Compound, Symmetry, Method, Volume [Å3/atom]
Pa₂O₂N, "P3̄m1, trigonal", r²SCAN, 14.2
OsZn₂H₆, "Fm3̄m, cubic", r²SCAN+rVV10, 7.6
BaSr(TeO3)2, P1, r²SCAN, 18.6
SrMg₆P₂, "P4/mmm, tetragonal", r²SCAN, 22.4